rhombohedral Zr2CO (R-3m, rhombohedral), +0.5% uniaxial deformation along [0001] by HISS+SOC => V/N 12.5 Å³/atom
trigonal AlGa2N3 (P3m1, trigonal), +1% uniaxial deformation along [0001] by vdW-DF3-opt1 => V/N 11.2 Å³/atom